At the HISS level, CuBaK2N6O12 in Fmmm, #69 shows a calculated widest band gap in the vicinity of the Fermi level of 3.667 eV, a calculated E_gap (HOMO-LUMO) of 3.667 eV and a largest single-site spin moment (m_max) of 0.720 μ_B. According to HSE06+D3(BJ), PH4Br in P4/nmm, #129 has a calculated widest band gap in the vicinity of the Fermi level of 5.337 eV and a calculated E_gap (HOMO-LUMO) of 5.337 eV. At the DFT-HSE06 level, Be2MgS3 in Cc, #9 shows a calculated widest band gap in the vicinity of the Fermi level of 4.131 eV and a calculated E_gap (HOMO-LUMO) of 4.131 eV. According to DFT-r2SCAN, TiSc2SrO6 in Pmn21, #31 has a calculated widest band gap in the vicinity of the Fermi level of 3.554 eV and a calculated E_gap (HOMO-LUMO) of 3.554 eV. According to HSE12s, VKCl6 in F-43m, #216 has a calculated widest band gap in the vicinity of the Fermi level of 1.951 eV and a calculated E_gap (HOMO-LUMO) of 1.951 eV. According to HISS, a substitutional Ta impurity at the Sr site in CaSrGe in P31m, #157 (1/9 substitution) has a calculated widest band gap in the vicinity of the Fermi level of 0.257 eV, a calculated E_gap (HOMO-LUMO) of 0.257 eV, a total spin moment m_s of the cell of 1 μ_B and a largest single-site spin moment (m_max) of 0.113 μ_B. At the TASK level, K3B6O10Br in R3m shows a calculated widest band gap in the vicinity of the Fermi level of 8.500 eV and a calculated E_gap (HOMO-LUMO) of 8.500 eV. According to RS-DDH, Al2PSb in R3m has a calculated widest band gap in the vicinity of the Fermi level of 1.043 eV and a calculated E_gap (HOMO-LUMO) of 1.043 eV. According to sX-LDA, ordered Hf0.75Ti0.25Se2 in R-3m, #166 has a calculated widest band gap in the vicinity of the Fermi level of 0.396 eV and a calculated E_gap (HOMO-LUMO) of 0.396 eV. According to BLYP, a neutral H interstitial in IrBaSbO6 in P312, #149 (27-atom supercell) has a calculated widest band gap in the vicinity of the Fermi level of 1.644 eV and a calculated E_gap (HOMO-LUMO) of 0.000 eV. At the DFT-HSE06 level, a neutral O interstitial in YBiO2F2 in P-4m2 (24-atom cell) shows a calculated widest band gap in the vicinity of the Fermi level of 3.407 eV and a calculated E_gap (HOMO-LUMO) of 3.407 eV. At the DD-r²SCANH level, HgCu2SiS4 in Pmn21, #31 shows a calculated widest band gap in the vicinity of the Fermi level of 1.591 eV and a calculated E_gap (HOMO-LUMO) of 1.591 eV.